DFT results

| formula | system | functional | remark | result |
|---|---|---|---|---|
| InGaZnO4:Pb (R3m) at a doping concentration of 7.7×10²⁰ cm⁻³ (6.25% of In replaced) | Ga and Zn on separate crystal planes, periodically arranged neutral dopants, cell fixed to the undoped r2SCAN one, spin-orbit interaction omitted | TASK on r²SCAN geometries | not checked against measurements | calculated mean energy of the minority-spin impurity band in the gap (above the valence band edge) 2.17 eV; calculated bottom of the minority-spin impurity band in the gap (above the valence band edge) 1.96 eV; calculated top of the minority-spin impurity band in the gap (above the valence band edge) 2.21 eV; filling of the minority-spin impurity band in the gap 0.0 %; share on Pb of the minority-spin impurity band in the gap 36 %; share on Pb's neighbors of the minority-spin impurity band in the gap 49 % |
| Zn-doped 3C-SiC (F-43m, 7.6×10²⁰ cm⁻³, 1.56% of C sites substituted) | periodic dopants in charge state q = 0, undoped lattice parameters from r2SCAN, w/o SOC | r2SCAN | not checked against measurements | calculated mean energy of the minority-spin impurity band in the gap (above the valence band edge) 1.68 eV; calculated bottom of the minority-spin impurity band in the gap (above the valence band edge) 1.55 eV; calculated top of the minority-spin impurity band in the gap (above the valence band edge) 1.89 eV; filling of the minority-spin impurity band in the gap 90 %; share on Zn of the minority-spin impurity band in the gap 27 %; share on Zn's neighbors of the minority-spin impurity band in the gap 29 % |
| P-4m2 InAlP2 doped with 3.4×10^20 cm^-3 Ge on P sites (1.56% substitution) | ordered alloy, periodically repeated neutral dopants, lattice constants fixed at the undoped r2SCAN values, no SOC | LAK on r²SCAN geometries | not checked against measurements | calculated mean energy of the minority-spin impurity band in the gap (above the valence band edge) 0.67 eV; calculated bottom of the minority-spin impurity band in the gap (above the valence band edge) 0.57 eV; calculated top of the minority-spin impurity band in the gap (above the valence band edge) 0.80 eV; filling of the minority-spin impurity band in the gap 0.0 %; share on Ge of the minority-spin impurity band in the gap 28 %; share on Ge's neighbors of the minority-spin impurity band in the gap 29 % |
| GaAlAs2 (P-4m2) with O on 3.12% of the As sites (6.8×10²⁰ cm⁻³) | ordered alloy, periodic array of neutral dopants, at the undoped r2SCAN lattice, site symmetry m, no spin-orbit coupling | LAK on r²SCAN geometries | not checked against measurements; another form is close in energy, and other methods may prefer it | calculated mean energy of the minority-spin impurity band in the gap (above the valence band edge) 1.71 eV; calculated bottom of the minority-spin impurity band in the gap (above the valence band edge) 1.31 eV; calculated top of the minority-spin impurity band in the gap (above the valence band edge) 1.83 eV; filling of the minority-spin impurity band in the gap 0.0 %; share on O of the minority-spin impurity band in the gap 7 %; share on O's neighbors of the minority-spin impurity band in the gap 42 % |